Calculated properties

| Formula | Symmetry | System | Theory | Volume [Å³/atom] |
|---|---|---|---|---|
| BeNi | No. 221 | - | CHGNet 0.3.0 (machine-learned potential) | 9 |
| In6Te2Se3S | No. 8 | -4.5% (010) biaxial strain | MACE-MPA-0+D3(BJ) (machine-learned potential) | 30 |
| GeBi3SbS7 | P3m1 | - | optB88-vdW | 25 |
| Al2NP | No. 115 | +2.4% (110) biaxial strain | PET-OMAD-S (machine-learned potential) | 15 |